Calculated properties

ZnTe (F-43m) with As on 1.56% of the Te sites (2.8×10²⁰ cm⁻³), periodic array of neutral dopants, at the undoped r2SCAN+rVV10 lattice, no spin-orbit coupling; LAK on r2SCAN geometries (remark: not checked against measurements); shift of the valence band maximum on doping, referenced to the host atomic cores: 0.050 eV; VBM spectral weight: 95 %; proportion of the VBM wavefunction residing on As: 3.2 %; host-core-aligned shift of the conduction band minimum (CBM) with doping: 0.009 eV; remaining spectral weight at the bottom of the conduction band: 100 %; fraction of the conduction band edge state on arsenic: 0.8 %
AlSb (F-43m) with Mg on 6.25% of the Al sites (1.1×10²¹ cm⁻³), periodic array of neutral dopants, at the undoped r2SCAN+rVV10 lattice, no spin-orbit coupling; TASK on r2SCAN geometries (remark: not checked against measurements); shift of the valence band maximum on doping, referenced to the host atomic cores: 0.104 eV; VBM spectral weight: 96 %; proportion of the VBM wavefunction residing on Mg: 0.6 %; host-core-aligned shift of the conduction band minimum (CBM) with doping: 0.088 eV; remaining spectral weight at the bottom of the conduction band: 97 %; fraction of the conduction band edge state on magnesium: 0.5 %
CdTe (F-43m) with Li replacing 6.25% of the Cd atoms (9.0×10²⁰ cm⁻³), regular array of uncharged dopant atoms, r2SCAN+rVV10-optimized cell of the undoped host, spin-orbit effects omitted; HSE06 on r2SCAN geometries (remark: not checked against measurements); shift of the valence band maximum on doping, referenced to the host atomic cores: 0.061 eV; VBM spectral weight: 98 %; proportion of the VBM wavefunction residing on Li: 0.4 %; host-core-aligned shift of the conduction band minimum (CBM) with doping: 0.174 eV; remaining spectral weight at the bottom of the conduction band: 96 %; fraction of the conduction band edge state on lithium: 0.7 %
4H-SiC (P63mc) with S on 2.78% of the Si sites (1.3×10²¹ cm⁻³), periodic array of neutral dopants, site beside 4 C (hexagonal), at the undoped r2SCAN lattice, site symmetry m, no spin-orbit coupling; LAK on r2SCAN geometries (remark: not checked against measurements; another form is close in energy, and other methods may prefer it); shift of the valence band maximum on doping, referenced to the host atomic cores: 0.049 eV; VBM spectral weight: 81 %; proportion of the VBM wavefunction residing on S: 5.6 %; host-core-aligned shift of the conduction band minimum (CBM) with doping: 0.141 eV; remaining spectral weight at the bottom of the conduction band: 72 %; fraction of the conduction band edge state on sulfur: 4.7 %
Ge-doped AlSb (F-43m, 6.25% of Al sites substituted, 1.1×10²¹ cm⁻³), regular array of uncharged dopant atoms, r2SCAN+rVV10-optimized cell of the undoped host, spin-orbit effects omitted; LAK on r2SCAN geometries (remark: not checked against measurements); shift of the valence band maximum on doping, referenced to the host atomic cores: -0.033 eV; VBM spectral weight: 99 %; proportion of the VBM wavefunction residing on Ge: 1.3 %; minority-minus-majority spin splitting of the valence band maximum (VBM): 0.025 eV
AlP (F-43m) with C replacing 1.56% of the Al atoms (3.8×10²⁰ cm⁻³), periodic neutral impurities, r2SCAN lattice of the undoped host, spin-orbit coupling neglected; LAK on r2SCAN geometries (remark: not checked against measurements); shift of the valence band maximum on doping, referenced to the host atomic cores: 0.017 eV; VBM spectral weight: 98 %; proportion of the VBM wavefunction residing on C: 0.2 %; minority-minus-majority spin splitting of the valence band maximum (VBM): 0.007 eV; host-core-aligned shift of the conduction band minimum (CBM) with doping: -0.007 eV; remaining spectral weight at the bottom of the conduction band: 95 %
C-doped BP (F-43m, 6.25% of P sites substituted, 2.7×10²¹ cm⁻³), periodic neutral impurities, r2SCAN lattice of the undoped host, spin-orbit coupling neglected; TASK on r2SCAN geometries (remark: not checked against measurements); shift of the valence band maximum on doping, referenced to the host atomic cores: 0.183 eV; VBM spectral weight: 97 %; proportion of the VBM wavefunction residing on C: 4.2 %; host-core-aligned shift of the conduction band minimum (CBM) with doping: 0.199 eV; remaining spectral weight at the bottom of the conduction band: 99 %; fraction of the conduction band edge state on carbon: 0.7 %
ZnO (P63mc) with P on 1.39% of the Zn sites (5.9×10²⁰ cm⁻³), periodic array of neutral dopants, at the undoped r2SCAN lattice, site symmetry 3m, no spin-orbit coupling; LAK on r2SCAN geometries (remark: not checked against measurements); shift of the valence band maximum on doping, referenced to the host atomic cores: 0.015 eV; VBM spectral weight: 87 %; proportion of the VBM wavefunction residing on P: 0.0 %; host-core-aligned shift of the conduction band minimum (CBM) with doping: -0.090 eV; remaining spectral weight at the bottom of the conduction band: 96 %; fraction of the conduction band edge state on phosphorus: 0.6 %
AlAs (F-43m) with Ge replacing 3.12% of the Al atoms (6.8×10²⁰ cm⁻³), periodic neutral impurities, r2SCAN lattice of the undoped host, spin-orbit coupling neglected; r2SCAN meta-GGA (remark: not checked against measurements); shift of the valence band maximum on doping, referenced to the host atomic cores: -0.017 eV; VBM spectral weight: 100 %; proportion of the VBM wavefunction residing on Ge: 0.7 %; minority-minus-majority spin splitting of the valence band maximum (VBM): 0.010 eV; host-core-aligned shift of the conduction band minimum (CBM) with doping: -0.022 eV; remaining spectral weight at the bottom of the conduction band: 99 %
AlSb (F-43m) with Si replacing 1.56% of the Al atoms (2.7×10²⁰ cm⁻³), regular array of uncharged dopant atoms, r2SCAN+rVV10-optimized cell of the undoped host, spin-orbit effects omitted; r2SCAN meta-GGA (remark: not checked against measurements); shift of the valence band maximum on doping, referenced to the host atomic cores: -0.011 eV; VBM spectral weight: 100 %; proportion of the VBM wavefunction residing on Si: 0.1 %
B-substituted ZnO (P63mc, Zn-site dopant fraction 1.39%, dopant density 5.9×10²⁰ cm⁻³), periodic neutral impurities, r2SCAN lattice of the undoped host, spin-orbit coupling neglected; r2SCAN meta-GGA (remark: not checked against measurements); shift of the valence band maximum on doping, referenced to the host atomic cores: -0.030 eV; VBM spectral weight: 93 %; proportion of the VBM wavefunction residing on B: 0.0 %; host-core-aligned shift of the conduction band minimum (CBM) with doping: -0.047 eV; remaining spectral weight at the bottom of the conduction band: 98 %; fraction of the conduction band edge state on boron: 0.4 %
W-substituted cubic SrTiO3 (Pm-3m) ([W] = 1.0×10²¹ cm⁻³, 6.25% of Ti sites), periodic neutral impurities, r2SCAN lattice of the undoped host, spin-orbit coupling neglected; LAK on r2SCAN geometries (remark: not checked against measurements); shift of the valence band maximum on doping, referenced to the host atomic cores: -0.114 eV; VBM spectral weight: 98 %; proportion of the VBM wavefunction residing on W: 0.0 %; host-core-aligned shift of the conduction band minimum (CBM) with doping: -0.044 eV; remaining spectral weight at the bottom of the conduction band: 82 %; fraction of the conduction band edge state on tungsten: 16 %
Pb-doped InGaZnO4 (R3m, 25% of Ga sites substituted, 3.1×10²¹ cm⁻³), periodically doped crystal, Ga and Zn segregated by layer, neutral dopants, cell held at the pristine r2SCAN size and shape, no spin-orbit interaction; LAK on r2SCAN geometries (remark: not checked against measurements; its carriers are neither clearly free nor bound); shift of the valence band maximum on doping, referenced to the host atomic cores: -0.010 eV; VBM spectral weight: 92 %; proportion of the VBM wavefunction residing on Pb: 0.2 %; minority-minus-majority spin splitting of the valence band maximum (VBM): 0.030 eV
InAlP2:Si (P-4m2, [Si] = 6.8×10²⁰ cm⁻³, 6.25% of In sites), ordered alloy, periodically repeated neutral dopants, lattice constants fixed at the undoped r2SCAN values, no SOC; r2SCAN meta-GGA (remark: not checked against measurements); shift of the valence band maximum on doping, referenced to the host atomic cores: -0.050 eV; VBM spectral weight: 95 %; proportion of the VBM wavefunction residing on Si: 0.3 %; host-core-aligned shift of the conduction band minimum (CBM) with doping: -0.079 eV; remaining spectral weight at the bottom of the conduction band: 94 %; fraction of the conduction band edge state on silicon: 4.5 %
Sn-doped BAs (F-43m, 6.25% of B sites substituted, 2.3×10²¹ cm⁻³), periodic neutral impurities, r2SCAN lattice of the undoped host, spin-orbit coupling neglected; TASK on r2SCAN geometries (remark: not checked against measurements); shift of the valence band maximum on doping, referenced to the host atomic cores: 0.031 eV; VBM spectral weight: 92 %; proportion of the VBM wavefunction residing on Sn: 6.0 %; host-core-aligned shift of the conduction band minimum (CBM) with doping: -0.225 eV; remaining spectral weight at the bottom of the conduction band: 91 %; fraction of the conduction band edge state on tin: 10 %
AlSb (F-43m) with Mg replacing 3.12% of the Al atoms (5.4×10²⁰ cm⁻³), regular array of uncharged dopant atoms, r2SCAN+rVV10-optimized cell of the undoped host, spin-orbit effects omitted; r2SCAN meta-GGA (remark: not checked against measurements); shift of the valence band maximum on doping, referenced to the host atomic cores: 0.065 eV; VBM spectral weight: 96 %; proportion of the VBM wavefunction residing on Mg: 0.4 %; host-core-aligned shift of the conduction band minimum (CBM) with doping: 0.044 eV; remaining spectral weight at the bottom of the conduction band: 98 %; fraction of the conduction band edge state on magnesium: 0.3 %
GaAs (F-43m) with P on 3.12% of the As sites (6.9×10²⁰ cm⁻³), periodic array of neutral dopants, at the undoped r2SCAN lattice, no spin-orbit coupling; LAK on r2SCAN geometries (remark: not checked against measurements); shift of the valence band maximum on doping, referenced to the host atomic cores: -0.014 eV; VBM spectral weight: 100 %; proportion of the VBM wavefunction residing on P: 1.8 %; host-core-aligned shift of the conduction band minimum (CBM) with doping: -0.004 eV; remaining spectral weight at the bottom of the conduction band: 100 %; fraction of the conduction band edge state on phosphorus: 1.8 %
Zn2SnO4 (P4122) doped with 3.1×10^21 cm^-3 Hf on Sn sites (25% substitution), periodic neutral impurities, r2SCAN lattice of the undoped host, spin-orbit coupling neglected; HSE06 on r2SCAN geometries (remark: not checked against measurements); shift of the valence band maximum on doping, referenced to the host atomic cores: -0.007 eV; VBM spectral weight: 98 %; proportion of the VBM wavefunction residing on Hf: 0.3 %; host-core-aligned shift of the conduction band minimum (CBM) with doping: 0.291 eV; remaining spectral weight at the bottom of the conduction band: 93 %; fraction of the conduction band edge state on hafnium: 1.7 %
hydrogen-doped anatase TiO2 (I41/amd), 1.56% O-site substitution, 9.1×10²⁰ cm⁻³, periodic neutral impurities, r2SCAN lattice of the undoped host, spin-orbit coupling neglected; r2SCAN meta-GGA (remark: not checked against measurements); shift of the valence band maximum on doping, referenced to the host atomic cores: -0.048 eV; VBM spectral weight: 95 %; proportion of the VBM wavefunction residing on H: 0.0 %; host-core-aligned shift of the conduction band minimum (CBM) with doping: 0.039 eV; remaining spectral weight at the bottom of the conduction band: 99 %; fraction of the conduction band edge state on hydrogen: 0.0 %
γ-InSe (R3m) with Sn on 2% of the In sites (3.4×10²⁰ cm⁻³), bulk layered crystal, periodic array of neutral dopants, site beside 3 Se and 1 In (in its layer's upper half, along z), at the undoped r2SCAN+rVV10 lattice, site symmetry m, no spin-orbit coupling; r2SCAN on r2SCAN+rVV10 geometries (remark: not checked against measurements; another form is close in energy, and other methods may prefer it; its carriers are neither clearly free nor bound); shift of the valence band maximum on doping, referenced to the host atomic cores: -0.014 eV; VBM spectral weight: 99 %; proportion of the VBM wavefunction residing on Sn: 0.4 %; minority-minus-majority spin splitting of the valence band maximum (VBM): 0.006 eV
Cl-doped 2H-WSe2 (P63/mmc) with 2.08% of Se sites substituted (6.7×10²⁰ cm⁻³), bulk layered structure, periodically repeated neutral impurities, r2SCAN+rVV10 lattice of the pure host, spin-orbit coupling not included; LAK on r2SCAN+rVV10 geometries (remark: not checked against measurements); shift of the valence band maximum on doping, referenced to the host atomic cores: -0.028 eV; VBM spectral weight: 98 %; proportion of the VBM wavefunction residing on Cl: 0.2 %; minority-minus-majority spin splitting of the valence band maximum (VBM): 0.011 eV; host-core-aligned shift of the conduction band minimum (CBM) with doping: -0.061 eV; remaining spectral weight at the bottom of the conduction band: 94 %
4H-SiC:Se (P63mc, 1.56% of Si sites, [Se] = 7.6×10²⁰ cm⁻³), periodically repeated neutral dopants, k site coordinated by 4 C, r2SCAN lattice constants of the pristine host, site symmetry 3m, no SOC; LAK on r2SCAN geometries (remark: not checked against measurements; another form is close in energy, and other methods may prefer it); shift of the valence band maximum on doping, referenced to the host atomic cores: -0.024 eV; VBM spectral weight: 99 %; proportion of the VBM wavefunction residing on Se: 0.3 %; host-core-aligned shift of the conduction band minimum (CBM) with doping: -0.142 eV; remaining spectral weight at the bottom of the conduction band: 73 %; fraction of the conduction band edge state on selenium: 13 %
B-doped InP (F-43m, 6.25% of In sites substituted, 1.2×10²¹ cm⁻³), regular array of uncharged dopant atoms, r2SCAN+rVV10-optimized cell of the undoped host, spin-orbit effects omitted; r2SCAN meta-GGA (remark: not checked against measurements); shift of the valence band maximum on doping, referenced to the host atomic cores: -0.005 eV; VBM spectral weight: 90 %; proportion of the VBM wavefunction residing on B: 0.6 %; host-core-aligned shift of the conduction band minimum (CBM) with doping: -0.234 eV; remaining spectral weight at the bottom of the conduction band: 92 %; fraction of the conduction band edge state on boron: 3.4 %
AlP (F-43m) with C replacing 3.12% of the Al atoms (7.6×10²⁰ cm⁻³), periodic neutral impurities, r2SCAN lattice of the undoped host, spin-orbit coupling neglected; r2SCAN meta-GGA (remark: not checked against measurements); shift of the valence band maximum on doping, referenced to the host atomic cores: 0.033 eV; VBM spectral weight: 97 %; proportion of the VBM wavefunction residing on C: 0.4 %; minority-minus-majority spin splitting of the valence band maximum (VBM): 0.012 eV; host-core-aligned shift of the conduction band minimum (CBM) with doping: 0.003 eV; remaining spectral weight at the bottom of the conduction band: 94 %